{"formula": "SiGe", "sg": "P-4m2", "case": "+1% uniaxial strain along [100]", "xc": "GFN1-xTB (tight binding)", "V/N [Å3/atom]": 23}
{"formula": "KBaBi", "sg": "F-43m", "xc": "B1WC", "theoretical band gap [eV]": 1.3}
{"formula": "theta-Al2O3", "case": "(001) biaxial strain, ε = +2%", "measured": "unstrained Al2O3 (θ, C2/m): band gap 7.4 eV", "xc": "CAM-B3LYP", "theoretical band gap [eV]": 9.7}
{"formula": "Cu2GaAlSeS3", "sg": "P1", "xc": "DFT-PBEsol", "v_L (polycrystal) [km s⁻¹]": 5.484, "aggregate shear-wave velocity V_S [km s⁻¹]": 2.836, "Debye temperature (elastic) [K]": 354.8}
{"formula": "rocksalt MgO", "case": "+1.6% [110] uniaxial strain", "xc": "DFT-r2SCAN", "energy difference ΔE with respect to the unstrained lattice [meV per atom]": 2.356, "uniaxial stress (+ tensile, − compressive) [GPa]": 5.010}
{"formula": "CdSb2", "sg": "Pna21", "xc": "DFT-PBEsol", "remark": "without LO-TO splitting", "highest-frequency Γ mode without LO–TO splitting [cm⁻¹]": 183}
{"formula": "MnZnS2", "sg": "P-4m2", "xc": "rVV10", "V/N [Å3/atom]": 20}
{"formula": "Rb2CdF2Cl2", "sg": "I4/mmm", "case": "under an applied pressure of 1.5 GPa", "xc": "DFT-PBEsol", "theoretical E_g (direct) [eV]": 4.112}
{"formula": "MgScMn2Al", "sg": "I-4m2", "xc": "DFT-PBEsol", "ρ_calc [g cm⁻³]": 4.148, "mean Sc–neighbor distance (16 nearest neighbors) [Å]": 3.121}
{"formula": "Mg4YSc3Ir2", "sg": "Amm2", "case": "-2.25% biaxial strain in the (010) plane", "xc": "DFT-PBEsol", "lowest optical phonon frequency at Γ (imaginary shown as negative) [cm⁻¹]": 85.92}
{"formula": "PtAu3", "sg": "C2/m", "case": "(001) biaxial strain, ε = -2.4%", "xc": "DFT-PBEsol", "remark": "without LO-TO splitting", "highest-frequency Γ mode without LO–TO splitting [cm⁻¹]": 180}
{"formula": "Cs3TeO4Cl", "sg": "P-43m", "xc": "DFT-PBEsol", "low-frequency dielectric constant": 9}
{"formula": "PtPd2Cu", "sg": "Cmmm", "xc": "PET-OMat-S (machine-learned potential)", "lowest optical phonon frequency at Γ (imaginary shown as negative) [cm⁻¹]": 73.58}
{"formula": "TaWRu4Rh2", "sg": "P4/mmm", "xc": "DFT-PBEsol", "formation energy from the elements [eV/atom]": -0.2}
{"formula": "LiYS2", "sg": "I41/amd", "xc": "DFT-r2SCAN", "V/N [Å3/atom]": 21}
{"formula": "Li2PdH4", "sg": "I4/mmm", "xc": "DFT-HSE06", "formation energy from the elements [eV/atom]": -0.4}
{"formula": "SrMg2PtGa", "sg": "I4mm", "xc": "DFT (LDA)", "V/N [Å3/atom]": 22}
{"formula": "Hf2SnS2Se4", "sg": "P3m1", "case": "+2% [11-20] uniaxial strain", "xc": "HSE06+D3(BJ)", "remark": "without LO-TO splitting", "highest-frequency Γ mode without LO–TO splitting [cm⁻¹]": 340}
{"formula": "LiTiRhPb", "sg": "F-43m", "case": "uniaxially strained by +1% along [001], zero transverse strain", "xc": "DD-RSH-CAM", "theoretical E_g (direct) [eV]": 1.794}
{"formula": "Bi2TaNbO8", "sg": "P2", "xc": "MACE-MPA-0 (machine-learned potential)", "formation energy from the elements [eV/atom]": -2.3}
{"formula": "CrB-type NiB", "xc": "AM05", "electronic density of states near the Fermi level (within about 0.2 eV) [states/eV per atom]": 0.284, "average v_F [10⁵ m/s]": 4.641}
{"formula": "Rh2NiIn4", "sg": "I4/mmm", "xc": "SevenNet-0 (machine-learned potential)", "lowest optical phonon frequency at Γ (imaginary shown as negative) [cm⁻¹]": 30.21}
{"formula": "Ir2NiPt2", "sg": "R-3m", "xc": "r²SCAN+rVV10", "magnetic moment per atom [μ_B/atom]": 0.3}
{"formula": "ZrPdIn", "sg": "P6_3/mmc", "xc": "vdW-DF3-opt2", "electronic density of states near the Fermi level (within about 0.2 eV) [states/eV per atom]": 0.519}